Simulation summary

Q: What does PET-OMAD-S (machine-learned potential) give for tetragonal TaNb$_{2}$Si$_{2}$ in P4/mbm?
A: The elastic stiffness c44 is 110.9 GPa, the highest Γ-point phonon frequency of the simulation cell is 454.1 cm⁻¹, the mixing enthalpy with respect to P4/mbm Nb$_{3}$Si$_{2}$ and P4/mbm Ta$_{3}$Si$_{2}$ is -15.98 meV atom⁻¹, the Hill-averaged Poisson ratio is 0.268, the longitudinal sound speed in the polycrystalline material is 5.922 km/s and the transverse elastic wave velocity in the polycrystal is 3.332 km/s.

Q: What does optPBE-vdW give for tetragonal SrCa$_{3}$Pd$_{4}$ in P4/mmm?
A: The DOS within ~0.4 eV of E$_{F}$ is 0.375 states/eV per atom.

Task: estimate the HSE result for the (100) surface of SrAuIn in Pnma (3.8 Å film).
Answer: WF 3.33 eV

Task: estimate the HSE result for a Li dopant on a Mg site (site 2 of 2) in rhombohedral Mg$_{2}$Zn$_{5}$S$_{7}$ in R3m (1 in every 6 substituted) (remark: doubtful: it includes the strain energy of another functional's geometry).
Answer: energy of substitution 2.63 eV

Q: What does r²SCAN give for a tetragonal UCuPO(1 0 0) slab in P4/nmm (d$_{slab}$ = 7.4 Å)?
A: The DOS within ~0.2 eV of E$_{F}$ is 0.295 states/eV per atom, the spin polarisation near the Fermi level is 80.16 % and the maximum site-projected spin moment is 2.109 μ_B.

Q: What does GGA-PBEsol give for neutral Al on the Cu site in MnCu$_{2}$Al Heusler alloy (periodic cell with 32 atoms)?
A: The DOS within ~0.4 eV of E$_{F}$ is 0.401 states/eV per atom, the spin polarisation near the Fermi level is -20.79 % and the maximum site-projected spin moment is 3.330 μ_B.

Task: estimate the GGA-PBEsol result for neutral Pd on the Pt site in hexagonal PtPd in P$\bar{6}$m2 (36-atom cell, Pt-rich growth conditions).
Answer: defect formation enthalpy ΔH$_{f}$ 0.02 eV

Q: What does GGA-PBEsol give for a tetragonal Sc$_{4}$ZrPd$_{5}$(1 1 0) slab in P4/mmm (d$_{slab}$ = 9.1 Å)?
A: The WF is 3.67 eV.

Q: What does HSE give for monoclinic Sr$_{3}$Ag$_{11}$ in C2/m?
A: The DOS within ~0.4 eV of E$_{F}$ is 0.298 states/eV per atom.

Task: estimate the r²SCAN result for a trigonal CaZn$_{2}$P$_{2}$(10$\bar{1}$1) slab in P$\bar{3}$m1 (d$_{slab}$ = 9.2 Å).
Answer: computed direct gap E$_{g}$,dir 1.295 eV

Q: What does HSE give for a tetragonal Sc$_{4}$Rh$_{3}$Cu(1 1 0) slab in P4/mmm (d$_{slab}$ = 11.2 Å)?
A: The WF is 3.88 eV.

Task: estimate the GGA-PBEsol result for monoclinic Pt$_{4}$Ag in C2/m.
Answer: Debye temperature from elastic wave velocities 251.1 K